{"compound": "Co2HfSi", "space_group": "Fm-3m", "method": "r²SCAN", "Co 3d partial density of states at the Fermi level per eV per Co atom": 0.15, "Hf 5d partial density of states at the Fermi level per eV per Hf atom": 0.23, "Si 3p partial density of states at the Fermi level per eV per Si atom": 0.098}